DFT results

PBEsol on HSE06 geometries gives a Ca-for-Al substitution next to a C-for-N substitution in wurtzite AlN (charge +1, spin 1/2, about Cs symmetry, nucleus: Ca with 3 N at 2.17 to 2.23 Å and 1 C at 2.31 Å, part of the defect, 2.23 Å from the atom with the most spin) (remark: this charge is never the stable one; rough, as it's sensitive to the k-mesh; the isotropic part lacks core polarization) an a_iso for calcium-43 of 10.4 MHz and an anisotropic ⁴³Ca hyperfine constant b (A∥ = a + 2b) of -7.54 MHz.
r2SCAN on HSE06 geometries gives a Si-for-Ga substitution next to a Ca-for-Ga substitution in beta-Ga2O3 (space group C2/m, #12) (charge +1, spin 1/2, on the Ga site with 4 O at a mean 1.84 Å and the Ga site with 6 O at a mean 2.00 Å, about C1 symmetry, nucleus: Ca with 6 O at 2.18 to 2.32 Å, part of the defect, 2.32 Å from the atom with the most spin) (remark: the isotropic part lacks core polarization) an a_iso for calcium-43 of 2.61 MHz and an anisotropic ⁴³Ca hyperfine constant b (A∥ = a + 2b) of -0.18 MHz.